{"compound": "gas-phase reaction Ru(EtCp)2 + Si(NH2)4 → Ru(NHSi(NH2)3)(EtCp) + EtCpH", "system": "second reactant: a molecular model of an amino group; surface modeled: silicon nitride; EtCpH: 1-ethylcyclopentadiene", "method": "r2SCAN-D4//ωB97X-D3(BJ)", "remark": "not checked against measurements; the saddle lies below the separated products; another of the model's groups binds in the highest saddle, which may lie too low", "H(TS) − H(separated reactants) at 298 K on the singlet (S = 0) surface [kJ/mol]": 166.9}
{"compound": "gas-phase reaction Al(CH3CH(CH2)CH3)2(acac) → Al(CH3C(O)CHC(CH2)O)(CH3CH(CH2)CH3) + CH3CH(CH3)CH3", "system": "acac: acetylacetonate", "method": "rev-vdW-DF2//PBE0-D3(BJ)", "remark": "the same calculation in ωB97M-V missed its lab check on main-group barriers", "one-step enthalpy of activation, 298 K [kJ/mol]": 196.9}
{"compound": "gas-phase reaction Si3H8 → Si2H6 + SiH2", "method": "RPBE//ωB97M-V", "remark": "the same calculation in ωB97M-V missed its lab check on main-group barriers; the saddle lies below the separated products", "one-step enthalpy of activation, 298 K [kJ/mol]": 158.1}
{"compound": "gas-phase addition Mo((CH3)3CN)2(N(CH3)2)2 + H2O → Mo((CH3)3CNH)((CH3)3CN)(N(CH3)2)2(OH)", "method": "PW6B95-D3(BJ)//ωB97X-D3(BJ)", "remark": "not checked against measurements", "H(TS) − H(separated reactants) at 298 K on the singlet (S = 0) surface [kJ/mol]": 44.7}